Computed values

According to PET-MAD-S 1.6+D3(BJ) (machine-learned potential), Ge3Si3N8 [No. 6] (biaxially strained by +3% in the (100) plane, cell otherwise fixed) has an E(ε) − E(0) of 31.48 meV per atom and an average in-plane stress (tensile positive) of 14.10 GPa.